Calculated properties

r2SCAN run on Sc5Nb2O12 (space group C2/m, #12), on the lattice of La5Nb2O12 finished: average nearest-neighbor distance = 2.005 Å, avg. 1NN shell distance (Sc site) = 2.325 Å
r2SCAN+D3(BJ) run on NaGaSTe (space group P-3m1, #164), on the lattice of InGaSTe finished: average nearest-neighbor distance = 2.737 Å, mean bond length between the Na site and its 4 nearest neighbours = 3.059 Å